DFT results

formula  space group  case  theory  remark  result  experiment
AsBr6Cs2Na  #225  neutral bromine self-interstitial (Br_i), 30-atom supercell  PBEsol  -  calculated largest E_g near the Fermi energy 1.070 eV; calculated energy of the lowest unoccupied state relative to the highest occupied state 0.442 eV  -
Al3As2Sb  #31  zinc-for-aluminum substitution (ZnAl) (next to 4 As), Zn doping level: 4.17%  PBEsol  -  calculated largest E_g near the Fermi energy 0.676 eV; calculated energy of the lowest unoccupied state relative to the highest occupied state 0.000 eV  -
Cd5S7Zn2  #8  -  PBE0  -  calculated largest E_g near the Fermi energy 3.006 eV; calculated energy of the lowest unoccupied state relative to the highest occupied state 3.006 eV  -
HgSSe2Zn2  #6  aluminum-for-zinc substitution (AlZn) (site 2 of 4), 1 out of 8  HSE06  -  calculated largest E_g near the Fermi energy 0.974 eV; calculated energy of the lowest unoccupied state relative to the highest occupied state 0.000 eV  -
AgAlO4Zn2  #121  chlorine-for-oxygen substitution (ClO), 1 out of 20  SCAN+rVV10  -  calculated largest E_g near the Fermi energy 0.671 eV; calculated energy of the lowest unoccupied state relative to the highest occupied state 0.000 eV  -
Ba2O6SnTi  #38  neutral barium self-interstitial (Ba_i), 30-atom supercell  HSE06  doubtful  calculated largest E_g near the Fermi energy 1.264 eV  -
tetragonal rutile O2Sn  -  tellurium-for-tin substitution (TeSn), 1 out of 8  HSE06  -  calculated largest E_g near the Fermi energy 1.753 eV; calculated energy of the lowest unoccupied state relative to the highest occupied state 1.753 eV  undoped O2Sn (P42/mnm): band gap = 3.5 eV (approximate)
Ca3Li4N6Si2  #12  carbon-for-nitrogen substitution (CN) (4-fold site), 1 out of 12  HSE06  -  calculated largest E_g near the Fermi energy 1.853 eV; calculated energy of the lowest unoccupied state relative to the highest occupied state 1.349 eV; M_tot per cell 1 μ_B; maximum spin magnetic moment on a single atom 0.310 μ_B  -